PBE0@PBE run on GeSe2 in Fdd2, (010) surface, 9.7 Å film finished: computed E_gap = 3.1 eV; vs experiment: bulk GeSe2 (amorphous, glass): optical gap 2.24 eV (approximate)
EAM (force field) run on Au₆Cu in R-3m, no. 166 finished: bulk modulus = 178 GPa